First-principles data

| compound | symmetry | case | functional | remark | result | experimental value |
|---|---|---|---|---|---|---|
| N2 Nb1 V1 | Pmm2 | superlattice period 2 + 2 | AM05 | - | density of states within about 0.4 eV of the Fermi level 0.211 states/eV per atom | - |
| S1 Se3 Ta4 Ti4 | I4mm | - | LDA | - | density of states within about 0.4 eV of the Fermi level 0.607 states/eV per atom | - |
| Cd1 Mg1 S1 Se1 | Pmm2 | -2.25% biaxial strain in (001), no Poisson relaxation | HSE03 | - | lowest optical phonon at the zone centre (negative if imaginary) 38.75 cm⁻¹ | - |
| BaSr2CaTe4 | P2/m | - | GGA-PBEsol | without LO-TO splitting | highest zone-center phonon 167 cm⁻¹ | - |
| Ba2 In3 Mg1 | Cm | under an applied pressure of 0.5 GPa | HSE12s+SOC | - | density of states within about 0.2 eV of the Fermi level 0.445 states/eV per atom | - |
| ordered Rb0.5K0.5O | C2/c | +1.5% uniaxial strain parallel to [001] | GGA-PBEsol | - | lowest optical phonon at the zone centre (negative if imaginary) 65.51 cm⁻¹ | - |
| orthorhombic lanthanum yttrium oxide | - | +2.4% biaxial strain in (001), no Poisson relaxation | r2SCAN+D3(BJ)-ATM | - | mean electronic relative permittivity 4.215; long-wavelength refractive index (mean over directions) 2.053 | - |
| AgAlSiSe4 | I-4 | - | GGA-PBEsol | - | formation energy -0.5 eV per atom | - |
| In4 S4 Se1 Te1 | Imm2 | [010]–[001] shear strain: +4.5% | r2SCAN+D3(BJ) | - | mean electronic relative permittivity 4.978; long-wavelength refractive index (mean over directions) 2.231 | - |
| barium hafnium sulfide | R-3c | - | GGA-PBEsol | - | hole mass (harmonic mean over directions) 0.294 m_e | - |
| magnesium orthogermanate | Imma | -1% uniaxial strain parallel to [001] | GGA-PBEsol | - | computed smallest direct gap 3.006 eV | Mg2GeO4 (spinel, Fd-3m): optical gap = 5.1 eV (film, spectroscopic ellipsometry) |
| Ag3 F2 S1 | C2/m | - | r2SCAN-L | - | density of states within about 0.4 eV of the Fermi level 0.305 states/eV per atom | - |
| Al1 P1 Se4 | I-4 | - | r2SCAN+rVV10 | doubtful | hole mass (harmonic mean over directions) 0.745 m_e | - |
| Cd4Zn2Se5Te | P3m1 | at 2 GPa | HISS+SOC | - | computed smallest direct gap 0.782 eV | - |
| Sc2GaAl2N5 | I-4m2 | - | PET-OMAD-S+D3(BJ) (machine-learned potential) | - | volume 12 Å³ per atom | - |
| Ga2AlAsSb2 | P3m1 | - | PET-MAD-S 1.6 (machine-learned potential) | - | shear modulus (Hill average) 31.49 GPa; Young's modulus (Hill average) 79.04 GPa; elastic constant C11 98.65 GPa; elastic constant C12 32.40 GPa; elastic constant C13 27.81 GPa; elastic constant C33 111.3 GPa | - |
| Al1 In1 O8 W2 | Cm | - | GGA-PBEsol | - | volume 11 Å³ per atom | - |
| Pd4Sn | Cmmm | - | r²SCAN | - | density 10.39 g/cm³; mean distance to the nearest neighbour 2.659 Å; lattice constant a 3.998 Å; lattice constant c 3.909 Å; mean distance from the Sn site to its 8 nearest neighbours 2.661 Å | - |
| Au1 Ge1 Zn1 | F-43m | - | SevenNet-l3i5 (machine-learned potential) | - | shear modulus (Hill average) 2.76 GPa; Young's modulus (Hill average) 8.18 GPa; elastic constant C11 81.92 GPa; elastic constant C12 79.27 GPa; elastic constant C44 4.48 GPa; Poisson's ratio (Hill average) 0.483 | - |
| ThSe2Cl2 | C2/m | +1.5% biaxial strain in the (001) plane | rVV10 | - | energy relative to the unstrained cell 2.597 meV/atom; mean in-plane stress, positive in tension 0.928 GPa | - |
| Mg2CdNd | Fm-3m | - | r²SCAN | - | density of states within about 0.4 eV of the Fermi level 1.335 states/eV per atom; spin polarisation near the Fermi level 73.99 %; largest spin moment on one atom 3.538 μB; energy of mixing from Mg3Nd and Cd3Nd in the Fm-3m structure 8.992 meV/atom | - |
| CoInSn4 | P4/mmm | - | LAK | - | computed band gap 0.0 eV | - |
| Al3 Nb2 Pt1 | Cmmm | -1% (001) biaxial strain | r²SCAN | - | density of states within about 0.2 eV of the Fermi level 0.285 states/eV per atom; energy relative to the unstrained cell 2.637 meV/atom; mean in-plane stress, positive in tension -2.859 GPa | - |
| lanthanum vanadate | I41/a | under an applied pressure of 1.5 GPa | SevenNet-0 (machine-learned potential) | - | enthalpy relative to the I41/amd structure 7.010 meV/atom | - |
| Br2 Ca1 Cd1 | R-3m | - | r²SCAN | - | computed band gap 1.8 eV | - |
| Ca1 Cd3 La2 | P4/mmm | fixed CaLa2Zn3 cell | r2SCAN+SOC | - | density of states within about 0.2 eV of the Fermi level 0.875 states/eV per atom | - |
| Ba2Zn2BiSbF2 | P4mm | - | PET-MAD-S 1.6 (machine-learned potential) | doubtful: the cell is unstable against strain in DFT | elastic constant C44 24.20 GPa; Poisson's ratio (Hill average) 0.262; longitudinal speed of sound in a polycrystal 3.220 km/s; transverse speed of sound in a polycrystal 1.828 km/s; elastic Debye temperature 208.1 K | - |
| lithium gallium telluride | P3m1 | fixed LiAlTe2 cell | r2SCAN+rVV10 | - | density of states within about 0.2 eV of the Fermi level 0.133 states/eV per atom | - |
| Eu1 In1 Zn3 | I4mm | - | GGA-PBEsol | - | formation energy -0.3 eV per atom | - |
| NbRuNiCu | P-1 | - | r²SCAN | - | volume 13 Å³ per atom | - |
| Nb3Mo2Pd | P4/mmm | - | GGA-PBEsol | - | elastic constant C33 325.2 GPa; elastic constant C44 45.86 GPa; Drude plasma energy (mean over directions) 4.402 eV; Drude plasma energy (in the basal plane) 4.225 eV; Drude plasma energy (along c) 4.735 eV; resistivity times mean free path, ρλ (mean over directions) 10.79 10⁻¹⁶ Ω m² | - |
| Ga1 Hg2 Na1 Te4 | I-42m | - | GGA-PBEsol | without LO-TO splitting | highest zone-center phonon 202 cm⁻¹ | - |